DFT results

At the rev-vdW-DF2 level, the Sb_4 cluster on α-cristobalite SiO₂(101) (2.4 OSiMe3/nm², 2.4 OH/nm²) (most favorable adsorption geometry found, cluster unreacted with the surface) (remark: the same calculation in r2SCAN+rVV10 missed its lab check; an atom lies within the surface; may include a change of the surface itself; includes the cost of raising sunken adatoms to the surface; includes a change of depth between the clusters) shows a reaction energy for cluster(N) → cluster(N−1) + isolated adatom, all adsorbed of 3.75 eV.
At the GGA-PBEsol level, Mg_4 cluster on the clean InP(110) surface (most favorable adsorption geometry found, cluster unreacted with the surface) (remark: the same calculation in r2SCAN+rVV10 missed its lab check; may include a change of the surface itself; the intact adatom is only metastable; a much lower form may have been missed; rests on an intact structure that is metastable against reacting with the surface; the flat form isn't level) shows a reaction energy for cluster(N) → cluster(N−1) + isolated adatom, all adsorbed of -0.78 eV.